First-principles data

Crystal & System & Functional & Remark & log10(k$_{Eyring}$/s⁻¹) per bond at 80 °C with 1 mol/L etchant \\
\hline
HF$_{2}$⁻ attack on a TaO(OH)$_{2}$-OTaO(OH)$_{2}$ cluster representing Ta$_{2}$O$_{5}$ with Ta–O bond rupture in aqueous medium & 1 M etchant, 2 more waters treated explicitly, bond from the metal to the incoming group forms first & LC-ωPBE-D3(BJ)/SMD//B3LYP-D4 & this method missed its lab check; the change with temperature is unreliable; the metal has fewer neighbors than in many solids, so may react far more easily than its film; the metal may hold too few waters; ωB97M-V's barriers on metals are below measured ones; forms with a further bridge, which can be much lower, were left out & 2.0 \\